Calculated properties

Ga₂Ti₄N₃ (space group #166) was studied in r2SCAN, where its density equals 5.72 g/cm³, its energy above competing phases equals 18 meV/atom, its cohesive energy equals 5.76 eV/atom and its states at Fermi level equals 0.33 per eV per atom. Within r2SCAN, V₆RhAl (space group #200) is found to have a density of 6.72 g/cm³, an energy above competing phases of 40 meV/atom, a cohesive energy of 4.92 eV/atom and a states at Fermi level of 0.92 per eV per atom. AgBi₂Te₄ (space group #12) was studied in r2SCAN+rVV10, where its density equals 7.80 g/cm³, its energy above competing phases equals 65 meV/atom, its cohesive energy equals 2.75 eV/atom and its states at Fermi level equals 0.47 per eV per atom. ZrPtB (space group #164) (no spin) was studied in r2SCAN, where its density equals 11.70 g/cm³, its cohesive energy equals 6.64 eV/atom and its states at Fermi level equals 0.315 per eV per atom.